With DFT-r2SCAN, we obtain for Pd$_2$Au$_3$CuSn$_6$(110) [C2/m] (12.3 Å slab) an average nearest-neighbour interatomic distance of 2.688 angstrom, a geometric slab thickness excluding atomic radii of 11.39 angstrom and a smallest interatomic separation of 2.639 angstrom. With DFT-PBEsol, we obtain for a slab cut parallel to the (001) plane of Ti$_2$Nb (t ≈ 13 Å, outermost Ti atoms replaced with Zr) an average nearest-neighbour interatomic distance of 2.808 angstrom, a distance between the outermost atomic planes of 11.89 angstrom and a nearest-neighbor distance between a substituted site and the rest of the film of 2.867 angstrom. Calculations on the (100) surface of Pt8Ga [I4/mmm] (8.3 Å film) with DFT-r2SCAN yield an average nearest-neighbour interatomic distance of 2.655 angstrom, a geometric slab thickness excluding atomic radii of 6.769 angstrom and a smallest interatomic separation of 2.593 angstrom. Calculations on Y$_2$NiGe(010) [P2$_1$/m] (6.1 Å slab) with DFT-r2SCAN yield an average nearest-neighbour interatomic distance of 2.660 angstrom, a geometric slab thickness excluding atomic radii of 4.214 angstrom and a smallest interatomic separation of 2.442 angstrom. Calculations on Li$_2$ZrF$_6$(11$\bar{2}$0) [P$\bar{3}$1m] (7.5 Å slab) with DFT-r2SCAN yield an average nearest-neighbour interatomic distance of 1.892 angstrom, a geometric slab thickness excluding atomic radii of 6.408 angstrom and a smallest interatomic separation of 1.716 angstrom. Calculations on a freestanding sheet of Li$_2$TeCl$_6$ [P$\bar{3}$1m] (3 ML) with HSE06+D3 yield an average nearest-neighbour interatomic distance of 2.527 angstrom, a distance between the outermost atomic planes of 14.84 angstrom and a mean spacing of neighbouring layers of 5.995 angstrom. With DFT-r2SCAN, we obtain for the (001) surface of BaCa2Sn [Cmcm] (9.0 Å film) an average nearest-neighbour interatomic distance of 3.370 angstrom, a geometric slab thickness excluding atomic radii of 7.950 angstrom and a smallest interatomic separation of 3.191 angstrom. Calculations on ZrTaC$_2$(010) [C2/m] (4.8 Å slab) with DFT-PBEsol yield an average nearest-neighbour interatomic distance of 2.179 angstrom, a geometric slab thickness excluding atomic radii of 3.353 angstrom and a smallest interatomic separation of 2.115 angstrom. With DFT-PBEsol, we obtain for the (11-20) surface of Co2NiCu [P3m1] (4.9 Å film) an average nearest-neighbour interatomic distance of 2.372 angstrom, a geometric slab thickness excluding atomic radii of 3.640 angstrom and a smallest interatomic separation of 2.342 angstrom. With DFT-PBEsol, we obtain for Ra$_2$SrPo$_3$(10$\bar{1}$0) [P$\bar{3}$m1] (13.1 Å slab) an average nearest-neighbour interatomic distance of 3.385 angstrom and a smallest interatomic separation of 3.232 angstrom. Calculations on Heusler TaCo$_2$Ga(110) (4.2 Å slab) with DFT-PBEsol yield an average nearest-neighbour interatomic distance of 2.386 angstrom, a geometric slab thickness excluding atomic radii of 2.344 angstrom and a smallest interatomic separation of 2.344 angstrom. With DFT-r2SCAN, we obtain for Ba$_2$SrSb$_2$(10$\bar{1}$1) [P$\bar{3}$m1] (12.3 Å slab) an average nearest-neighbour interatomic distance of 3.461 angstrom, a geometric slab thickness excluding atomic radii of 11.15 angstrom and a smallest interatomic separation of 3.415 angstrom.